1. AlAs:C (F-43m, N_C = 6.8×10²⁰ cm⁻³, 3.12% of As sites), periodic array of neutral dopants, at the undoped r2SCAN lattice, no spin-orbit coupling: TASK on r2SCAN geometries (remark: not checked against measurements) depth of the Fermi level below the VBM 0.129 eV, εc − εF 2.545 eV